When AuGeP (R3m) is calculated with r2SCAN+rVV10, the E_form is -0.09 eV per atom. When V6Mo13N20 (P-31m) is calculated with r2SCAN, the E_form is -0.70 eV per atom.